First-principles data

ZrTi2S6 [P-3m1] by LDA => bulk modulus B 48 GPa
Na2TaNbO6 [R3] by MACE-MPA-0 (machine-learned potential) => bulk modulus B 111 GPa
Ga2TlAs3 [I-4m2] by PET-OMat-S (machine-learned potential) => bulk modulus B 53 GPa
YScAlN3 [P3m1] by optB88-vdW => bulk modulus B 190 GPa
ordered Ba0.5Sr0.5ZrO3 [Pmm2] by PBEsol => bulk modulus B 155 GPa
NiY2Si3 [P-6m2] by PET-OMat-S (machine-learned potential) => bulk modulus B 94 GPa
MgP2W2O10 [P1] by PET-OMat-S (machine-learned potential) => bulk modulus B 81 GPa
WNb3O8 [C2/m] by PBEsol => bulk modulus B 267 GPa
Hf2ZrCrC4 [C2/m] by PET-OMat-S (machine-learned potential) => bulk modulus B 221 GPa
Al3P2As [P3m1] by PET-OMat-S (machine-learned potential) => bulk modulus B 77 GPa
NaInO [P4/mmm] by SevenNet-0 (machine-learned potential) => bulk modulus B 43 GPa
wurtzite indium monoarsenide by r2SCAN+rVV10 => bulk modulus B 60 GPa; vs lab value: InAs (phase not stated): bulk modulus 57.9 GPa (293 K, from single-crystal elastic constants)
RhCuAs [P-62m] by PET-OMat-S (machine-learned potential) => bulk modulus B 145 GPa
PbGe [F-43m], cell parameters taken from SnGe by PBE => bulk modulus B 57 GPa
cubic zirconium(IV) carbide by PBE => bulk modulus B 224 GPa; vs lab value: bulk modulus 206 GPa (298 K)
ordered ZnS0.5Se0.5 [R3m] by vdW-DF-C09 => bulk modulus B 72 GPa
GaAs (gallium monoarsenide) [P63/mmc] by CHGNet 0.3.0 (machine-learned potential) => bulk modulus B 41 GPa; vs lab value: GaAs (F-43m): bulk modulus 75.5 GPa
AgSe3 [P4/mmm] by PBE+D4 => bulk modulus B 63 GPa
AuCu3-type Pd3Sc by r2SCAN+rVV10 => bulk modulus B 167 GPa
Sc2HfSiO7 [Cm] by SevenNet-l3i5 (machine-learned potential) => bulk modulus B 123 GPa
rock-salt CsBr [Fm-3m] by PBE => bulk modulus B 10 GPa; vs lab value: CsBr (Pm-3m): bulk modulus 15.8 GPa (single crystal, 286 K, from single-crystal elastic constants)
ordered MgSn0.5Ge0.5O3 [R3] by MACE-MPA-0 (machine-learned potential) => bulk modulus B 174 GPa
TiTlCsH6 [P3m1] by PBEsol => bulk modulus B 18 GPa
Nd2Se3 (dineodymium triselenide) [P-3m1] by SevenNet-0 (machine-learned potential) => bulk modulus B 49 GPa
GaIn2Sb2P [Cm] by PBE => bulk modulus B 46 GPa
ThOSe (thorium oxide selenide) [P4/nmm] by PBEsol => bulk modulus B 131 GPa
SrO (strontium monoxide) [Fm-3m], cell parameters taken from BaO by revPBE+D3(BJ) => bulk modulus B 26 GPa; vs lab value: unstrained SrO (NaCl type, Fm-3m): bulk modulus 91 GPa (mean cation polyhedral modulus, equals crystal's by symmetry)
In2CuSbS2 [I-4m2] by PET-MAD-S 1.6 (machine-learned potential) => bulk modulus B 57 GPa
ordered Ta0.5Nb0.5W [F-43m] by rev-vdW-DF2 => bulk modulus B 248 GPa
SnNbBa2O6 [P4/mmm] by SevenNet-l3i5 (machine-learned potential) => bulk modulus B 114 GPa
V2CO [P-6m2] by SevenNet-0 (machine-learned potential) => bulk modulus B 174 GPa
TaZrGe2 [Pmmm], cell parameters taken from ZrTaSi2 by PBE => bulk modulus B 175 GPa